Computed values

* Rb2PdP2 (Cmcm): r2SCAN+rVV10 mean Bader charge (Rb) 0.76 e, mean Bader charge (Pd) -0.22 e, mean Bader charge (P) -0.66 e
* beta-dizinc pyrophosphate (C2/m): r2SCAN electrons per atom (filled shells, Zn 3d) 10, band centre from the valence band top (filled shells, Zn 3d) -4.12 eV, electrons per atom (filled shells, P 3p) 1.1, band centre from the valence band top (filled shells, P 3p) -5.97 eV, electrons per atom (filled shells, O 2p) 5.1, band centre from the valence band top (filled shells, O 2p) -3.44 eV
* Pd6ZnSb (P4/mmm): r2SCAN mean Bader charge (Pd) -0.22 e, mean Bader charge (Zn) 0.56 e, mean Bader charge (Sb) 0.74 e
* Ba2ZnSbAs (P21/m): r2SCAN+rVV10 hole mass (along b) 0.11 m_e, hole mass (at 8° from c) 0.54 m_e, hole mass (at 8° from the normal to the bc plane) 1.6 m_e
* C18H17BrO4 (P-1): r2SCAN+rVV10 mean Bader charge (C) 0.20 e, mean Bader charge (H) 0.07 e, mean Bader charge (O) -1.17 e, mean Bader charge (Br) -0.10 e
* Bi4MnTe7 (C2/m): r2SCAN+rVV10 hole mass (along b) 0.86 m_e, hole mass (at 6° from the normal to the bc plane) 1.1 m_e, hole mass (at 6° from c) 1.5 m_e
* Tl4Bi2S5 (Pnma): r2SCAN+rVV10 hole mass (along b) 0.40 m_e, hole mass (along a) 0.51 m_e, hole mass (along c) 1.2 m_e
* K3Ho2YO6 (C2/m): r2SCAN field gradient Vzz (Y) 8.57 ×10²¹ V/m², field gradient's asymmetry (Y) 0.00